Computed values

Calculations on HfO$_2$ + 9.38 at.% Ga + 9.38 at.% V (cation basis), orthorhombic Pbca, antipolar (stress-free, one quasi-random Hf26Ga3V3O64 cell) with r2SCAN+rVV10 yield a Q$_{Bader}$(Ga), mean of 2.02 e, a Q$_{Bader}$(Hf), mean of 2.73 e, a Q$_{Bader}$(V), mean of 2.33 e and a Q$_{Bader}$(O), mean of -1.31 e.

With PBEsol ΔSCF on r2SCAN+rVV10 geometries, we obtain for a surface Ru atom (bonded to 6 Al and 4 Ru, and to Pt of the adsorbate; level with the adsorbate-free surface's top heavy atom) beside intact adsorbed Pt(MeCp)Me3 on clean RuAl(110) (coverage 1.00 per nm²) (remark: its lab check passed, but had no case like this; partly dissociated, with a bond stretched by over 18%; at best metastable, as a reacted form is lower) an E$_B$(Ru 3d5/2) − E$_B$(substrate Ru 3d5/2) of 0.10 eV.

With DFT (PBEsol), we obtain for the N-terminated rock-salt TaN(111) / fcc Rh(111) junction (listed from the bottom up, matched at 3:4 surface cells, strained by up to 0.1%, each crystal's close-packed rows turned from the last one's by 30°) (remark: the same calculation in r2SCAN missed its lab check; an idealized interface; a layer is distorted or partly rebuilt; counted to the lower form of the bare face) a work of adhesion (WoA) at the bottom TaN/top Rh interface of 2.63 J m⁻².

With hybrid DFT (HSE06), we obtain for N on Si's site with added H near the interface of SiO2 on Si0.75Ge0.25(001) strained to Si (8.1 Å into the Si0.75Ge0.25 from interface 1) (remark: one site in one model; this method missed its lab check) an isotropic part of the 29Si hyperfine tensor at the atom with the largest spin, charge state +1 of -100.8 MHz.

Calculations on a bilayer of GaSe-type GaInS2 (S-In-Ga-S from the bottom) on PtSe2 in AbC AbbA stacking (sites lettered from the bottom, anions in capitals, strained to a common lattice) with rev-vdW-DF2 (remark: not checked against measurements) yield a VBM relative to the vacuum level above of -5.365 eV and a conduction band edge with respect to the vacuum level above the slab of -4.373 eV.

Calculations on the Mg-O pair (Mg on Mo's site and interstitial O) in Mo in Im-3m (108-site supercell, 1.84 Å apart, sharing 4 host neighbours, O beside 5 Mo) with PBEsol on rescaled r2SCAN geometries (remark: not checked against measurements; the interaction reaches far, so further shells and periodic images may matter) yield an E$_b$ (positive if bound) of 1.186 eV.

Calculations on a Zn atom (neighbours O at 1.87, 1.94 and 1.96 Å; nearest metal Zn at 2.85 Å; 2.32 Å from the defect) at interstitial H (charge +1; as a hydroxyl; nearest metals Zn at 2.3 Å, Zn at 2.3 Å, Ga at 2.4 Å, Zn at 2.5 Å and Ga at 3.0 Å) in gallium zinc oxide (amorphous, 1 Ga per 1 Zn) with LAK ΔSCF on r2SCAN geometries (remark: not checked against measurements; a learned potential made the glass; without the cell's charged background, about 0.2 eV higher per unit of positive charge) yield a ΔE$_B$(Zn 2p) with respect to the pristine-film Zn average of 0.89 eV.

Calculations on Pt(CO)$_3$(PH$_3$) → Pt(CO)$_2$(PH$_3$) + CO (gas phase) with CCSD(T)//ωB97X-D3(BJ) (remark: not checked against measurements) yield a BDE at 0 K of 0.65 eV.

With DFT (PBEsol), we obtain for the band of the Hf-O stretch of O bonded to C and Hf (mixed with the rock of CH3 bonded to C; skeletal bend at CH bonded to two C and O; 2 modes per cell) at the reacting site after the step O-H* + Hf(OiPr)4 → O-Hf(OiPr)3* + iPrOH on low-cristobalite SiO$_2$(101) (single-silanol coverage: 4.9 nm⁻²) (1.6 nm² cell) (remark: not checked against measurements; another conformer than in r2SCAN+rVV10; the product may have lower forms) an out-of-plane IR intensity per cell of 11 km/mol.

Calculations on Al(N(CH3)2)2(Me-amd) adsorbed on Al-terminated θ-CuAl2(001) (Me-amd: N,N'-dimethylacetamidinate) with r2SCAN+rVV10//rev-vdW-DF2 (remark: the same calculation in rev-vdW-DF2 missed its lab check on binding energies) yield a free energy of adsorption with harmonic vibrational contributions at 400 °C and 10 Pa of -0.14 eV.

Calculations on a C atom (in C8H20N2OTa; bonded to 3 H and C; one of 5 alike) of the adsorbed product of the step O-Ta(NtBu)(NEt2)2* + H2O → O-Ta(NtBu)(NEt2)(OH)* + HNEt2 (earlier: Ta(NtBu)(NEt2)3 binds at O-H and loses NEt2 as HNEt2) on a-InGaZnO$_4$ functionalized with OH at 6.9 groups/nm² (coverage 0.86 per nm²) with PBEsol ΔSCF on r2SCAN+rVV10 geometries (remark: not checked against measurements; one small patch, and a learned potential made the glass; the surface is metastable, as it has a lower form; the product may have lower forms) yield a core-level C 1s binding-energy shift (relative to C bonded to 3 H and C in gaseous Ta(NtBu)(NEt2)3, C-C 1.53 Å) of -0.68 eV.

With LDA on r2SCAN+rVV10 geometries, we obtain for a shorted capacitor of polar (Pca21) Hf0.5Zr0.5O2 (001) on Ti-ended TiN(111) and under Al(111) (8 cation planes thick, ordered alloy, rock-salt TiN and fcc Al strained to fit the film, abrupt single-domain model, polarization counted from cubic fluorite, polarized away from the top interface) (remark: not checked against measurements; the top electrode is strained by up to 6.9%; an electrode reconstructed; the film became distorted at an interface) an out-of-plane electric field in the film (negative when opposite to the polarization) of -4.2 MV/cm.

Calculations on Cd migration by the vacancy mechanism in TaN in P-62m (on Ta's site, paired with a vacancy of Ta, rich limits set by the pure elements or spontaneous vacancies, ignoring other compounds) with DFT (r2SCAN) (remark: this method missed its lab check; may not be converged with the cell's size; diffusion in real samples may be far faster) yield an activation energy of diffusion with equilibrium vacancies, Ta-rich of 7.19 eV and an activation energy of diffusion with equilibrium vacancies, N-rich of 4.49 eV.

With r2SCAN+rVV10, we obtain for a Pca2_1 ZrO$_2$(001) ferroelectric capacitor with IrAl(110) top and bottom electrodes in short circuit (8 cation planes thick, CsCl-type IrAl strained to fit the film, abrupt single-domain model, polarization counted from cubic fluorite, polarized from bottom to top, with one O moved from the film's outermost layer into the electrode at the bottom interface, one per 80 Å², neutral cell, planes counted from the interface that the polarization points away from) (remark: not checked against measurements; an electrode reconstructed) an out-of-plane polar displacement of cations relative to anions in cation layer 2 of 0.30 Å, an out-of-plane polar displacement of cations relative to anions in cation layer 3 of 0.32 Å, an out-of-plane polar displacement of cations relative to anions in cation layer 4 of 0.32 Å, an out-of-plane polar displacement of cations relative to anions in cation layer 5 of 0.32 Å, an out-of-plane polar displacement of cations relative to anions in cation layer 6 of 0.33 Å and an out-of-plane polar displacement of cations relative to anions in cation layer 7 of 0.34 Å.

Calculations on the surface reaction SiH$_3$I(a) → SiH$_3$(a) + I(a) on the Si termination of HfSi(210) (unit cell axes b < c < a) with harmonic transition-state theory on rev-vdW-DF2 (remark: this method missed its lab check on barriers; it probably has a faster way to split; no saddle was found on the path) yield a base-10 logarithm of the per-site reverse rate constant in s⁻¹ at 300 °C and unit coverages of 11.4 and a log10 of the reaction probability per incident gas molecule at 300 °C of 0.0.

Calculations on polar orthorhombic (Pca21) ZrO2 with Ga on 6.25% of the cation sites and compensating vacancies on 1.56% of the O sites ((001) film at -2% biaxial strain, one quasi-random Zr30Ga2O63 cell, uniform polarization reversal through the tetragonal structure) with DFT (PBEsol) (remark: not checked against measurements) yield a ferroelectric switching barrier of 43.4 meV per formula unit, a ΔE between final and initial polarization states, E$_{final}$ − E$_{initial}$, with dopants kept on their original sites of 37.9 meV per formula unit and a c-axis spontaneous polarization, half the polarization change on switching of 51.9 μC/cm2.

Calculations on interstitial C near the interface of SiO2 on 4H-SiC(1-100) (1.0 Å into the amorphous SiO2 from interface 2, bonded to 1 C + 3 Si at charge +2, bonded to 1 C + 2 Si at charge -2) with hybrid DFT (HSE06) (remark: one site in one model; includes a wider rearrangement of the stack; the defect moves or rebonds away from this site; not converged with the cell's size; this method missed its lab check) yield a defect effective U parameter centered on charge state 0 of 3.96 eV.

With PBEsol on HSE06 geometries, we obtain for a Lu–Ti defect pair (Lu$_{Hf}$–Ti$_{Hf}$) in monoclinic hafnium(IV) oxide in P2$_1$/c (charge +1, spin 1, about C1 symmetry, nucleus: Ti with 7 O at 1.82 to 2.22 Å, part of the defect, 2.08 Å from the atom with the most spin) an atomic spin population (Voronoi partitioning) of -0.029 electrons.

With RPBE, we obtain for the Cu-for-Si substitution at the coincidence interface of O-terminated α-quartz SiO$_2$(0001) on tetragonal MoSi$_2$(110) (one solute atom per 1.59 nm², matched at 9:7 surface cells, rotated by 19°, SiO2 strained by 4.4% and 4%) (remark: not checked against measurements; an idealized interface, with no sites tried inside the SiO2; the partner has distorted) an E$_{seg}$ at the most stable segregation site, relative to a substitutional site in bulk MoSi$_2$ (negative if bound) of -0.61 eV.

With hybrid DFT (HSE06), we obtain for substitutional Ag on the Zr site (Ag$_{Zr}$) in hafnium zirconate in Cmmm a no-phonon line energy for electron trapping by the defect in charge state -2 of 2.77 eV, a Franck–Condon relaxation energy on electron trapping by the -2 charge state of 0.94 eV, a ⟨ħω⟩ (e⁻ capture, initial q = -2) of 74 meV, a lower limit of the Huang-Rhys parameter for electron capture at q = -2 of 12.8, a classical energy barrier to non-radiative electron capture by the defect in charge state -2 of 0.88 eV and an emission peak energy for radiative electron capture in charge state -2 of 1.83 eV.

Calculations on the reaction Co(tmeda)Cl2* → CoCl2* + tmeda* on Si-terminated CoSi2(111) precovered with 8.1 Cl per nm² (1.49 nm² cell, tmeda: tetramethylethylenediamine) with r2SCAN+rVV10//rev-vdW-DF2 (remark: the same calculation in rev-vdW-DF2 missed its lab check on clean surfaces' barriers; the surface itself rearranges; the clean surface was searched harder than the layer; only an estimate, as no saddle converged; it binds differently on the clean surface) yield a transition-state energy relative to that on the clean surface, both referenced to the gas phase of 2.93 eV.

With hybrid DFT (HSE06), we obtain for a Hf–vacancy defect pair (Hf$_{Al}$–V$_{Al}$) in wurtzite aluminium nitride in P6$_3$mc (charge 0, spin 1, about Cs symmetry, nucleus: N with 2 Al at 1.81 Å and 1 Hf at 1.95 Å, 3.31 Å from the atom with the most spin) a ¹⁴N principal hyperfine coupling constant (smallest in magnitude) of 1.38 MHz, a ¹⁴N HFC principal value A$_{ii}$ (second largest in magnitude) of 1.74 MHz, a principal ¹⁴N hyperfine coupling constant of largest magnitude of 4.72 MHz and a core polarisation term of the ¹⁴N isotropic HFCC of -1.11 MHz.

With r2SCAN ΔSCF on r2SCAN+rVV10 geometries, we obtain for a C atom (bonded to H and 2 C, and to Ir of the surface; C-C 1.48 to 1.51 Å, C-surface Ir 2.10 Å; one of 3 alike) of intact adsorbed RuCp2 on adsorbate-free Ir(111) (coverage 0.98 per nm²) (remark: its lab check passed, but had no case like this; partly dissociated, with a bond stretched by over 18%; at best metastable, as a reacted form is lower) a BE(C 1s) relative to the Fermi edge with single-line experimental calibration of 283.64 eV.

Calculations on substitutional Ir on the Zn site (Ir$_{Zn}$) in wurtzite zinc monoxide in P6$_3$mc (charge 0, spin 3/2, about C3v symmetry, nucleus: O with 4 Zn at 1.97 to 1.98 Å, 3.31 Å from the atom with the most spin) with r2SCAN on HSE06 geometries yield an oxygen-17 quadrupole coupling constant (QCC) of 0.19 MHz and an atomic spin population (Voronoi partitioning) of 0.009 electrons.

With DFT-LDA, we obtain for polar orthorhombic (Pca21) HfO2 with Tb on 6.25% of the cation sites and compensating vacancies on 1.56% of the O sites (stress-free, one quasi-random Hf30Tb2O63 cell, uniform polarization reversal with oxygen crossing the cation planes, through Pbcm) (remark: the same calculation in r2SCAN+rVV10 missed its lab check; real films switch at far lower fields) an E$_c$ (intrinsic, max. path slope, forward) of 19.1 MV/cm and an ideal coercive field from the steepest point of the switching energy profile, backward of 18.7 MV/cm.

With r2SCAN+rVV10, we obtain for AlEt3 adsorbed on bare Pd(111) (coverage 0.95 per nm², intact) (remark: partly dissociated, with a bond stretched by over 18%; at best metastable, as a reacted form is lower in r2SCAN+rVV10) a shortest Al-Pd bond length between adsorbate and surface of 2.36 Å, a shortest C-Pd bond length between adsorbate and surface of 2.12 Å, a largest adsorption-induced change in Al-C bond length of 0.486 Å, a largest C-C bond length change, adsorbed minus free molecule of -0.016 Å and a largest adsorption-induced change in C-H bond length of 0.011 Å.

With DFT (r2SCAN), we obtain for a Ga atom (neighbours O at 1.84, 1.84, 1.92, 1.94 and 2.10 Å; nearest metal Ga at 2.91 Å; 4.92 Å from the defect) at an O vacancy holding one H (charge 0; as H on metal; the missing O was bonded to 3 Ga; nearest metals Ga at 1.9 Å, Ga at 2.1 Å, Ga at 2.3 Å, Ga at 3.1 Å and Ga at 3.1 Å) in Ga$_2$O$_3$ in the amorphous state (remark: a learned potential made the glass; this form is never the stable one in HSE06) a spin-up minus spin-down s-electron count in the atomic PAW sphere of 0.009 electrons, a p-electron spin moment of the atom within its PAW sphere of 0.007 electrons and an atomic d spin population ρ$_d$ within the PAW radius of 0.002 electrons.

Calculations on the aqueous reaction SiF3(CH2NH2) + H2O → CH3(NH2) + SiF3(OH) (undissociated molecules at 1 mol/L in pure water, no explicit solvent) with PBE0-D3(BJ)/SMD//B3LYP-D4 (remark: checked against only a few measurements) yield a ΔG$_{rxn}$ at 25 °C of -99.7 kJ mol⁻¹.

Calculations on the pre-reaction complex of the gas-phase protolysis Al(CH$_3$)$_3$ + CH$_3$C(O)OH → Al(CH$_3$C(O)O)(CH$_3$)$_2$ + CH$_4$ (singlet) with ωB97X-D3(BJ) yield a H-C bond distance (bond that forms during the reaction) of 1.93 Å and a H–C Mayer BO (bond made in the reaction) of 0.14.

With r2SCAN-D4//ωB97X-D3(BJ), we obtain for the product complex formed when Sc(N(CH$_3$)$_2$)3 is protonolyzed by HBr in the gas phase to Sc(N(CH$_3$)$_2$)2Br and HN(CH$_3$)$_2$ (singlet) (remark: not checked against measurements) a 298 K enthalpy referenced to the isolated reactants of -265.9 kJ mol⁻¹.

With DFT (PBEsol), we obtain for a C–vacancy defect pair (C$_{i}$–V$_{La}$) in lanthanum disilicide in I4$_1$/amd (remark: not checked against measurements) a formation energy above that of the most favorable C site, at the La-rich extreme where the formation energy of a native defect falls to zero of 3.72 eV, a formation energy above that of the most favorable C site, at the Si-rich extreme where the formation energy of a native defect falls to zero of 0.08 eV and a formation energy relative to the most stable C site, at the midpoint of the chemical potential range of 1.54 eV.

Calculations on a Ge–Nb defect pair (Ge$_{Zr}$–Nb$_{Zr}$) in monoclinic zirconium(IV) oxide (charge 0, spin 1/2, about C1 symmetry, nucleus: O with 1 Nb at 2.07 Å and 2 Zr at 2.11 to 2.20 Å, 2.6 Å from the atom with the most spin) with PBEsol on HSE06 geometries (remark: this charge is never the stable one) yield a ¹⁷O Fermi contact term of -41.7 MHz, an anisotropic ¹⁷O hyperfine coupling constant b (A∥ = a + 2b) of -6.88 MHz, an oxygen-17 quadrupole coupling constant (QCC) of -1.18 MHz and an atomic spin population (Voronoi partitioning) of 0.060 electrons.